tetragonal zirconium(IV) oxide, Ru_i | DFT-HSE06 (remark: a lower state may be missing; this method missed its lab check on levels) | PL FWHM (300 K, electron capture, initial charge +3) 0.64 eV
aluminium antimonide (AlSb), W_i | DFT-HSE06 (remark: a lower state may be missing; this method missed its lab check on levels) | PL FWHM (300 K, electron capture, initial charge +1) 0.21 eV
ferroelectric lithium metaniobate in R3c, Mo_Li | DFT-HSE06 (remark: an unsure finite-size correction; a charge may not be stable) | full width at half maximum of the emission band at 300 K for hole capture at charge +4 0.79 eV
zinc-blende CdS in F-43m, interstitial Ru | DD-RSH-CAM (remark: a lower state may be missing; this method missed its lab check on levels) | PL FWHM (300 K, electron capture, initial charge +2) 0.39 eV
zinc-blende AlAs in F-43m, Au on Al's site | DFT-HSE06 | PL FWHM (300 K, electron capture, initial charge 0) 0.24 eV
aluminium nitride (AlN), substitutional vanadium on the Al site | DD-RSH-CAM (remark: this method missed its lab check on levels) | PL FWHM (300 K, electron capture, initial charge +1) 0.73 eV
rutile titanium(IV) oxide, F_O | DFT-HSE06 (remark: this method missed its lab check on levels) | full width at half maximum of the emission band at 300 K for hole capture at charge 0 0.69 eV
indium monophosphide (InP), Pd_i | DD-RSH-CAM (remark: a lower state may be missing; this method missed its lab check on levels) | PL FWHM (300 K, electron capture, initial charge +1) 0.23 eV
hafnium(IV) oxide (HfO2) in Pca21, Cr_Hf | DFT-HSE06 (remark: this method missed its lab check on levels) | full width at half maximum of the emission band at 300 K for hole capture at charge -2 0.74 eV
ferroelectric LiTaO3 in R3c, Hf on Li's site | DD-RSH-CAM | full width at half maximum of the emission band at 300 K for hole capture at charge +2 0.75 eV
alpha-quartz germanium(IV) oxide in P3121, As_O | DD-RSH-CAM (remark: this method missed its lab check on levels) | full width at half maximum of the emission band at 300 K for hole capture at charge -1 0.64 eV
sellaite (magnesium difluoride), As_i | DFT-HSE06 (remark: a lower state may be missing; this method missed its lab check on levels) | PL FWHM (300 K, electron capture, initial charge +2) 0.89 eV
gallium mononitride (GaN), W_Ga | DD-RSH-CAM | PL FWHM (300 K, electron capture, initial charge +3) 0.57 eV
wurtzite beryllium monoxide, Cu_Be | DD-RSH-CAM (remark: this method missed its lab check on levels) | full width at half maximum of the emission band at 300 K for hole capture at charge -1 0.85 eV
gallium aluminum nitride (GaAl7N8) in Cm, C_Ga, atomically ordered alloy | DFT-HSE06 (remark: a charge may not be stable; this method missed its lab check on levels) | full width at half maximum of the emission band at 300 K for hole capture at charge 0 0.82 eV
sinoite (disilicon dinitride oxide), Ni_i | DFT-HSE06 (remark: a lower state may be missing; this method missed its lab check on levels) | full width at half maximum of the emission band at 300 K for hole capture at charge 0 0.86 eV
zinc-blende boron monophosphide in F-43m, C_i | DFT-HSE06 (remark: a lower state may be missing; this method missed its lab check on levels) | PL FWHM (300 K, electron capture, initial charge +1) 0.27 eV
YAl3N4 in Cm, Ru on Y's site, an ordered alloy | DD-RSH-CAM | full width at half maximum of the emission band at 300 K for hole capture at charge 0 0.58 eV
1T-HfS2 in P-3m1, Ta on Hf's site | DD-RSH-CAM (remark: a charge may not be stable; this method missed its lab check on levels) | full width at half maximum of the emission band at 300 K for hole capture at charge 0 0.33 eV
2H-moly disulfide, N_i | DFT-HSE06 (remark: a lower state may be missing; this method missed its lab check on levels) | PL FWHM (300 K, electron capture, initial charge 0) 0.20 eV
ZnInGaO4 in R3m, Co on Zn's site | DD-RSH-CAM (remark: this method missed its lab check on levels) | full width at half maximum of the emission band at 300 K for hole capture at charge 0 0.72 eV
B-Nb2O5 in C2/c, interstitial Ru | DFT-HSE06 (remark: a lower state may be missing; this method missed its lab check on levels) | PL FWHM (300 K, electron capture, initial charge +4) 0.62 eV
YAG (yttrium aluminium garnet) in Ia-3d, W_Y | DFT-HSE06 | PL FWHM (300 K, electron capture, initial charge +2) 0.78 eV
C-type dysprosium sesquioxide, Mo_i | DD-RSH-CAM (remark: a lower state may be missing; this method missed its lab check on levels) | full width at half maximum of the emission band at 300 K for hole capture at charge +2 0.63 eV